Computed values

In the lab, SiO2 (phase not stated) shows a mean surface energy of 0.287 J/m².
Q: What does r2SCAN+D3(BJ) give for the (001) facet of stishovite (silica) (6.7 Å film)?
A: The γ_surf is 3.32 J/m2.

Q: What does SevenNet-0 (machine-learned potential) give for the (110) surface of alpha-WB (space group I41/amd) (6.7 Å film)?
A: The γ_surf is 2.22 J/m2.